DFT results

When Ge on Ga's site with added H near the interface of amorphous Al2O3 on amorphous InGa3Zn2O8 (2.1 Å into the amorphous InGa3Zn2O8 from interface 1) is calculated with TASK (remark: one site in one model; shallow levels aren't counted; includes a wider rearrangement of the stack), the equilibrium trap charge state with EF at Ev of a-InGa₃Zn₂O₈ is 2 e and the stable charge state at the CBM of amorphous InGa₃Zn₂O₈ is 0.00 e. When O vacancy with added S near the amorphous HfO₂/amorphous InGa₃Zn₂O₈ interface (in the amorphous HfO₂, 0.2 Å away from interface 1) is calculated with HSE06 (remark: one site in one model; shallow levels aren't counted; includes a wider rearrangement of the stack), the equilibrium trap charge state with EF at Ev of a-InGa₃Zn₂O₈ is 4 e and the stable charge state at the CBM of amorphous InGa₃Zn₂O₈ is 0.00 e.